Simulation summary

vdW-DF-C09 gives ZrRuSi in #189 a N(E) within ~0.4 eV of EF of 0.479 states/eV per atom.
GGA-PBE gives a neutral Ge vacancy (8-fold site) in MoGe2 in Pnma (24-atom cell) a N(E) within ~0.4 eV of EF of 0.445 states/eV per atom.